Simulation summary

We ran r2SCAN-D4//ωB97X-D3(BJ) on the gas-phase dissociative electron attachment e⁻ + ZnF(acac) → Zn(acac) + F⁻ (acac: acetylacetonato) (remark: not checked against measurements) and found that its thermochemical threshold energy at 0 K is 1.97 eV.

When the (21$\bar{3}$0)-plane 180° domain wall of wz-InN (IDB* wall with one kink per 2.5 unit cells, moving by kink propagation, +4% biaxial strain in the basal plane) is calculated with r2SCAN+rVV10 (remark: not checked against measurements; one structure has almost no gap), the wall energy is 194 mJ/m² and the barrier for the whole wall to move one step is 78.8 mJ/m².

When an interstitial H$_2$ in amorphous InGaZnO_x (In:Ga:Zn = 3:2:1) (mean over sites beside voids) is calculated with DD-PBE0 (remark: a learned potential made the glass; not checked against measurements), the lowest single-hop barrier (charge 0, from H2 to one H on metal and a hydroxyl) is 0.56 eV and the lowest single-hop barrier (charge 0, H2 moves to another place) is 1.06 eV.

We ran HSE06 on r2SCAN geometries on heavily aluminum-doped SiGe (F-43m, 1.5×10²¹ dopant atoms/cm³ on 6.25% of the silicon sites) (ordered alloy, neutral dopants in a periodic supercell, undoped r2SCAN lattice parameters, without SOC) (remark: not checked against measurements) and found that its number of free holes per dopant is 1 and its calculated band gap of the undoped host is 1.091 eV.

When WF6 adsorbed on TiN(111), with a full layer of O in the places of the next N, and H on one O in three (0.93 nm² cell) is calculated with transition-state theory on r2SCAN+rVV10 (remark: not checked against measurements; crowded by its periodic images; the adsorbed molecule is an ion), the Arrhenius activation energy of molecular desorption (250 °C) is 0.89 eV, the log10 of the prefactor of molecular desorption in s⁻¹ (250 °C) is 15.4, the log10 of the rate constant of molecular desorption in s⁻¹ (150 °C) is 4.8, the log10 of the rate constant of molecular desorption in s⁻¹ (250 °C) is 6.8, the log10 of the rate constant of molecular desorption in s⁻¹ (350 °C) is 8.2 and the log10 of the rate constant of molecular desorption in s⁻¹ (450 °C) is 9.1.

We ran PBE0-D3(BJ)//ωB97X-D3(BJ) on the gas-phase ion-pair formation e⁻ + MoCp(CO)3 → Mo(CO)3⁺ + Cp⁻ + e⁻ (remark: not checked against measurements) and found that its thermochemical threshold energy at 0 K is 10.17 eV.

We ran RPBE//rev-vdW-DF2 on the reaction Mo((CH3)3CN)2(N(CH3)2)2* → Mo((CH3)3CN)2(CH3NCH2)(N(CH3)2)* + H* on Mo(110) precovered with 9.1 NH per nm² (A = 1.75 nm²) (remark: it may split as it lands; the layer rearranges into a higher form than its reference, and a lower one may exist; the reactant is unbound in this method, so this means little) and found that its activation barrier from the adsorbed reactant is 4.37 eV.

We ran ωB97M-V with measured sublimation enthalpies and rev-vdW-DF2's formation energy of the solid on the reaction Mo((CH3)3CN)2(N(CH3)2)2(g) + 4 SiH3Cl(g) → MoSi2(s) + (CH3)3CNH2(g) + CH3C(CH2)CH3(g) + 2 CH3NCH2(g) + 2 SiCl2(g) + 5 H2(g) + NH3(g) (remark: this method missed its lab check) and found that its reaction enthalpy at 298 K is 0.90 eV.

When an O atom (neighbours Ga at 1.86 Å (which has 4 O), In at 2.13 Å (5 O), In at 2.23 Å (5 O), In at 2.31 Å (6 O); 2.62 Å from the defect) at an O vacancy (charge +2; the missing O was bonded to 1 In and 2 Ga; nearest metals Ga at 2.0 Å, In at 2.4 Å, Ga at 2.6 Å, Zn at 2.6 Å and In at 3.2 Å) in amorphous In-Ga-Zn oxide (In:Ga:Zn = 1:2:1) is calculated with LAK ΔSCF on r2SCAN geometries (remark: not checked against measurements; a learned potential made the glass; includes a lasting rearrangement of the glass; without the cell's charged background, about 0.2 eV higher per unit of positive charge), the core-level O 1s binding-energy shift (relative to its element's mean in the defect-free film) is 0.19 eV.

We ran RPBE//r2SCAN+rVV10 on the reaction HfCp2Me2 → Hf(C5H5)2Me* + Me* (HfCp2Me2 = bis(cyclopentadienyl)dimethylhafnium) on pristine W(110) (supercell area of 1.13 nm²) (remark: not checked against measurements) and found that its reaction energy (from the separated reactants to the adsorbed products) is -0.18 eV.

When the reaction RuO4 → RuO4* (in which the surface's Si-N bond parts) at a full inhibitor layer of methanesulfonic acid (bound by MeSO3H + NH2* → CH3SO3* + NH3; 3.4 per nm²), less one molecule per cell, on amorphous Si$_3$N$_4$ with surface densities of 4.3 NH$_2$ and 4.3 NH per nm² (1.16 nm² supercell, gas pressure 10 Pa) is calculated with transition-state theory on rev-vdW-DF2//r2SCAN+rVV10 (remark: not checked against measurements; a structure isn't fully relaxed; from a constrained structure, not a true saddle; its edge-sharing tetrahedra may be unusually reactive; one patch of a glass that a learned potential made; the slab has a lower form; with estimated vibrations), the log10 of the rate constant of the reaction from the adsorbed state in s⁻¹ (250 °C) is -21.7.

We ran transition-state theory on ωB97M-V//r2SCAN+rVV10 on pentakis(dimethylamido)tantalum adsorbed on a full inhibitor layer of acetic acid (bound by AcOH + OH* → C2H3O2* + H2O; 3.4 per nm²), less one molecule per cell, on amorphous SiO2 with 4.1 OH per nm² (1.45 nm² cell) (remark: not checked against measurements; one patch of a glass that a learned potential made; the slab has a lower form; with estimated vibrations) and found that its Arrhenius activation energy of molecular desorption (250 °C) is 0.79 eV, its log10 of the rate constant of molecular desorption in s⁻¹ (150 °C) is 10.2 and its log10 of the rate constant of molecular desorption in s⁻¹ (250 °C) is 12.0.

We ran r2SCAN + Landauer transport on Si at the Σ5 (310)[001] symmetric tilt grain boundary in fcc Cu (sitting substitutionally on Cu positions, solute excess counted as 4.95 solute atoms per nm²) (remark: this method missed its lab check on pure metals' clean boundaries; may not be converged) and found that its specific resistance added to the clean boundary's is 0.272 fΩ m², its specific resistance is 0.425 fΩ m², its mean electron reflection probability is 32.7 % and its Landauer conductance per area is 0.7695 ×10¹⁵ S/m².

When a freestanding ZrO$_2$ membrane with (100) faces and 6 cation layers, derived from the antipolar orthorhombic Pbca polymorph (hkl for a 10.1 × 5.3 × 5.1 Å cell, ε$_{biax}$ = -1.5%, bare) is calculated with PBEsol on r2SCAN+rVV10 geometries (remark: not checked against measurements), the surface energy (mean of both faces, relative to the equally strained crystal) is 1.81 J/m², the energy relative to the bulk monoclinic (P21/c) phase without strain is 542.1 meV per cation, the energy of the equally strained crystal that it was cut from relative to the bulk monoclinic (P21/c) phase without strain is 53.8 meV per cation and the magnitude of the difference between its faces' vacuum levels is 0.00 eV.

We ran PBEsol + Boltzmann transport with a constant mean free path on CuYSb$_2$ (No. 129) (at the r2SCAN equilibrium geometry) (remark: the same calculation in r2SCAN missed its lab check; the mean Hall coefficient's sign depends on the scattering that is assumed; so anisotropic that a polycrystal's value can lie far from the mean) and found that its ordinary weak-field Hall coefficient at 295 K (negative if electron-like) (field along a) is 2.27 ×10⁻¹⁰ m³/C, its ordinary weak-field Hall coefficient at 295 K (negative if electron-like) (field along c) is 2.30 ×10⁻¹⁰ m³/C and its ordinary weak-field Hall coefficient at 295 K (negative if electron-like) (averaged over directions) is 2.28 ×10⁻¹⁰ m³/C.

When In$_3$AgZr$_5$ (No. 193) (at the r2SCAN equilibrium geometry) is calculated with LAK + Boltzmann transport with a constant mean free path (remark: not checked against measurements), the transverse orbital magnetoresistance Δρ/ρ (averaged over three axes, with field times mean free path at 100 T nm) is 4.6 %, the transverse orbital magnetoresistance Δρ/ρ (averaged over three axes, with field times mean free path at 1000 T nm) is 100 %, the longitudinal orbital magnetoresistance Δρ/ρ (averaged over three axes, with field times mean free path at 100 T nm) is 3.0 % and the longitudinal orbital magnetoresistance Δρ/ρ (averaged over three axes, with field times mean free path at 1000 T nm) is 43 %.